formula & space group & case & theory & result & lab value \\
\hline
rhombohedral UScC$_2$ & R$\bar{3}$m & - & DFT-r2SCAN & mass per unit volume 8.81 g/cm3; signed distance to the hull of all other phases (positive above) 14 meV/atom; cohesion energy 6.66 eV/atom; density of states at the Fermi energy 0.36 per eV per atom & - \\
monoclinic Na$_5$Cu$_3$Ti$_4$O$_{12}$ & C2/m & - & DFT-r2SCAN & mass per unit volume 4.20 g/cm3; cohesion energy 5.30 eV/atom & - \\
rhombohedral ordered K$_{0.5}$Na$_{0.5}$MgH$_3$ & R32 & - & DFT-r2SCAN & mass per unit volume 1.62 g/cm3; signed distance to the hull of all other phases (positive above) 12 meV/atom; cohesion energy 2.25 eV/atom & - \\
trigonal HgCd$_5$Te$_6$ & P31m & - & r²SCAN+rVV10 & mass per unit volume 6.10 g/cm3; signed distance to the hull of all other phases (positive above) 6 meV/atom; cohesion energy 2.32 eV/atom & - \\
BiSc2O2 & I4/mmm & - & DFT-r2SCAN & mass per unit volume 6.41 g/cm3; signed distance to the hull of all other phases (positive above) 22 meV/atom; density of states at the Fermi energy 0.11 per eV per atom & - \\
monoclinic Sc$_3$GeN$_3$ & Cm & no spin & DFT-r2SCAN & mass per unit volume 4.40 g/cm3; cohesion energy 5.96 eV/atom; density of states at the Fermi energy 0.105 per eV per atom & - \\
hexagonal BaPt & P6$_3$/mmc & - & r²SCAN+rVV10 & mass per unit volume 9.24 g/cm3; signed distance to the hull of all other phases (positive above) -31 meV/atom; cohesion energy 5.03 eV/atom; density of states at the Fermi energy 0.24 per eV per atom & - \\
trigonal InGa$_6$Al$_5$O$_{18}$ & P3 & - & DFT-r2SCAN & mass per unit volume 5.63 g/cm3; signed distance to the hull of all other phases (positive above) 44 meV/atom; cohesion energy 5.48 eV/atom & - \\
BaPtIn2 & Cmcm & - & DFT-r2SCAN & mass per unit volume 8.62 g/cm3; signed distance to the hull of all other phases (positive above) -21 meV/atom; cohesion energy 3.91 eV/atom; density of states at the Fermi energy 0.41 per eV per atom & - \\
rhombohedral thorium(IV) nitride & R$\bar{3}$m & - & r²SCAN+rVV10 & mass per unit volume 10.60 g/cm3; signed distance to the hull of all other phases (positive above) -227 meV/atom; cohesion energy 7.36 eV/atom & density = 10400 kg/m³ (hexagonal) \\
rhombohedral Pr$_3$P$_2$ & R$\bar{3}$m & - & r²SCAN+rVV10 & mass per unit volume 5.40 g/cm3; signed distance to the hull of all other phases (positive above) 38 meV/atom; density of states at the Fermi energy 0.33 per eV per atom & - \\
KSr2Si2PN6 & P21/c & - & DFT-r2SCAN & mass per unit volume 3.83 g/cm3; cohesion energy 4.99 eV/atom & - \\